DFT results

compound, method, remark, E_m of the substitutional Ti–W vacancy pair along [001] [eV], "Ti interstitial/interstitialcy migration energy, [1-20] direction [eV]"
grain boundary diffusion of Ti in bcc W along the Σ5(210)[001] symmetric tilt boundary, r2SCAN, this method missed its lab check; may depend on the cell's width, 2.77, 2.48